HSE06 hybrid DFT run on Ta3O2 (Aem2) finished: atomic volume = 14 A^3/atom
phonons alone in r2SCAN, at 300 K run on trigonal ZrNb2C3 (P-3m1) finished: electron mean free path λ at 300 K (r2SCAN) = 4.4 nm
r2SCAN meta-GGA run on hexagonal ThCo3B2 (P6/mmm), no spin finished: density = 10.54 g/cm3, atomisation energy per atom = 5.78 eV per atom, density of states at the Fermi level = 0.323 per eV per atom
r2SCAN meta-GGA run on tetragonal Ir2AuBe3 (P4/mmm) finished: enthalpy of formation = -0.5 eV per atom
Boltzmann equation in r2SCAN+rVV10 run on orthorhombic TbScS3 (Pnma) finished: off-diagonal share of the phonon thermal conductivity at 300 K (r2SCAN including dispersion interactions) = 12.1 %, anisotropy factor κ_lat(max)/κ_lat(min) at T = 300 K from the BTE with the r2SCAN meta-GGA = 1.17, lattice thermal conductivity along the least conductive direction at 300 K (BTE, r2SCAN) = 2.21 W/(m·K), mode-averaged phonon linewidth normalized by frequency at 300 K in r2SCAN with van der Waals corrections = 2.1 %, mean κ_lat at T = 300 K obtained by solving the phonon Boltzmann equation with r2SCAN force constants = 2.39 W/(m·K)
r2SCAN meta-GGA run on antiperovskite Co3SnC finished: bulk modulus = 220 GPa
r2SCAN meta-GGA run on monoclinic Y2MnSi2 (C2/m) finished: atomic volume = 20 A^3/atom
r2SCAN meta-GGA run on rhombohedral HfZr4C5 (R-3m) finished: atomic volume = 13 A^3/atom
Boltzmann equation in r2SCAN, with As's mass set to 121.8 run on CuPt-ordered GaAlAs2 (R3m), temperature: 300, mass of: As, mass: 121.8 finished: relative coherence contribution to the lattice thermal conductivity at 300 K (BTE, r2SCAN, one element's mass changed) = 0.13 %, 4-phonon to total scattering rate ratio τ_4ph⁻¹/τ_tot⁻¹ for heat-carrying modes with one element's mass rescaled (phonon BTE, r2SCAN, 300 K) = 11.0 %, κ-weighted median phonon MFP at 300 K with mass substitution on one element (Boltzmann transport, r2SCAN meta-GGA) = 457.6 nm, lattice thermal conductivity along the a axis at 300 K from the Boltzmann transport equation in r2SCAN with the atomic mass of one element changed = 53.37 W/(m·K), b-axis lattice thermal conductivity at 300 K (BTE, r2SCAN) with the atomic mass of one element changed = 53.37 W/(m·K), phonon thermal conductivity in the c direction at 300 K from the BTE with r2SCAN force constants and one element assigned a different mass = 47.76 W/(m·K)
r2SCAN, from the elastic constants run on tetragonal CaMg3SiN4 (I41/a) finished: longitudinal sound velocity vl (polycrystalline average) = 8.76 km s⁻¹, vt (polycrystal) = 5.04 km s⁻¹, Debye temperature θD calculated from elastic constants = 725 K
r2SCAN meta-GGA run on orthorhombic WMo2NiB3 (Cmcm) finished: G = 205 GPa, E = 510 GPa
r2SCAN, from the Fermi surface run on tetragonal Pb4InTe5 (I4/mmm) finished: average unscreened plasma frequency = 2.10 eV
r2SCAN+U run on orthorhombic AlMoO4 (Cmmm) finished: enthalpy of formation = -2.6 eV per atom
r2SCAN+rVV10 run on trigonal Cs3KHg2F9 (P-3m1) finished: spin polarization of the current (negative for minority spin) = -100 %, Fermi velocity (RMS average) = 1.12 10⁵ m/s, lowest plasma frequency ωp along any direction = 0.34 eV, ρ × λ = 198.1 10⁻¹⁶ Ω m², ρ × λ (best axis) = 162.5 10⁻¹⁶ Ω m², ρλ figure of merit along the least favorable axis = 352.1 10⁻¹⁶ Ω m²
HSE06 hybrid DFT run on Ag2HgGeTe3Se (Cm), temperature: 300 finished: τ_4ph⁻¹/τ_tot⁻¹ for heat-carrying phonons at T = 300 K (HSE06, Boltzmann equation) = 33.3 %, Λ50 at 300 K (phonon BTE, HSE06) = 27.7 nm
Boltzmann equation in r2SCAN+rVV10 run on tetragonal SrZnCl4 (I41/a) finished: off-diagonal fraction κOD/κL at 300 K (BTE, r2SCAN) = 16.00 %, r2SCAN+rVV10 anisotropy ratio (max/min) of the lattice thermal conductivity at 300 K = 1.22, lattice thermal conductivity along the least conductive direction at 300 K (dispersion-corrected r2SCAN) = 1.29 W/(m·K), mode-averaged phonon linewidth normalized by frequency at 300 K in r2SCAN with van der Waals corrections = 3.7 %, mean κ_lat at T = 300 K obtained by solving the phonon Boltzmann equation with r2SCAN force constants = 1.48 W/(m·K)